Computed values

Cu2In2HfSnO8 (Imm2, No. 44) | rSCAN (remark: doubtful: it includes the strain energy of another functional's geometry) | formation energy referenced to the Imma phases of CuInSnO4 and CuInHfO4: 56.69 meV per atom